Calculated properties

crystal, symmetry, system, theory, remark, result
LaYSn2Sb2O12, No. 157, "+2.25% biaxial strain parallel to (0001), zero out-of-plane strain", r²SCAN0, -, calculated minimum vertical band gap 4.422 eV
LaTiZr6, P-6m2, -, MACE-MPA-0 (machine-learned potential), -, heat of formation 0.14 eV atom⁻¹
YGe2, No. 191, -, SCAN, -, heat of formation -0.60 eV atom⁻¹
LiAgAuTaTe4, No. 16, -, DFT-PBEsol, doubtful, electron effective mass 0.86 m₀
Ba3SiO5, No. 140, -, TASK, -, calculated band gap 5.08 eV
Cd2Be3Te5, No. 119, -, revTPSS, doubtful: it includes the strain energy of another functional's geometry, heat of formation -0.30 eV atom⁻¹
SnBi2ZrO6, R3, -, r²SCAN50, -, calculated minimum vertical band gap 5.520 eV
Li2CaPbCl6, No. 146, -1.5% [0001] uniaxial strain, DFT-PBEsol, -, strain-induced change in total energy 0.491 meV/atom; uniaxial stress (tension positive) -0.363 GPa
Ti3Mo5, P4/mmm, -1.2% biaxial strain in the (110) plane, DFT-HSE06, -, calculated band gap 0.00 eV
Hf2CoIn, No. 123, -, SCAN, -, calculated band gap 0.00 eV
HfTaSiGe, No. 11, -, optB88-vdW, -, cell volume per atom 17.1 Å3/atom
Hf3TiBi2As2, No. 164, ordered P-3m1 structure with 0% unlike-atom pairs, DFT-HSE06, -, calculated band gap 0.00 eV
Sr2YO3, No. 164, ordered P-3m1 structure with 33% unlike-atom pairs, DFT-HSE06, -, calculated band gap 0.00 eV
C24H20ClNO2Te2, P-1, -, rVV10, -, heat of formation -0.10 eV atom⁻¹
Au2GaGe2, Cmc21, -, HSEsol, -, density of states within about 0.2 eV of the Fermi energy 0.209 states/eV per atom
VS2H, No. 160, -, EV93, -, calculated band gap 1.01 eV